crystal, system, method, harmonic frequency of the highest-energy normal mode [cm⁻¹]
aqueous [Sn(NH3)(OH)(H2O)2]⁺, "distorted seesaw, singlet", B3LYP-D4/C-PCM with no outer waters, 3820
aqueous-phase [Au(C₂H₇NO)₂(H₂O)]3+, "square planar, singlet, ligand bound by 1 alcohol OH and 2 amine N, protonated at alcohol O and coordinated alcohol O; ligand, in any protonation state: ethanolamine", B3LYP-D4/C-PCM with no outer waters, 3745
aqueous [Ce(C₅H₈NO₂)(H₂O)₇]²⁺ ion, "tricapped trigonal prismatic, doublet, ligand bound by 1 amine N and 1 carboxyl O; ligand, in any protonation state: L-prolinate", B3LYP-D4/C-PCM with no outer waters, 3844
aqueous-phase [VF(OH)₃(H₂O)]−, "trigonal bipyramidal, triplet", B3LYP-D4/C-PCM with no outer waters, 3825